First-principles data

InB2Al4N7 (R3m) / GGA-PBEsol / mh* (harmonic average over directions): 0.718 m_e
Ta2ScYO8 (I-4) / MACE-MPA-0 (machine-learned potential) / C11: 218.7 GPa / C12: 162.6 GPa / C13: 69.96 GPa / C33: 200.3 GPa / C44: -1.69 GPa